DFT results

| crystal | method | d$_{min}$(C–Ru), adsorbate C to surface Ru [angstrom] | d$_{min}$(H–Ru), adsorbate H to surface Ru [angstrom] | longest intra-adsorbate C-H bond length [angstrom] | largest C-C bond length inside the adsorbate [angstrom] |
|---|---|---|---|---|---|
| adsorbed CH$_{3}$CHCH$_{2}$ on Ru(0001) | rev-vdW-DF2 | 2.16 | 2.00 | 1.15 | 1.51 |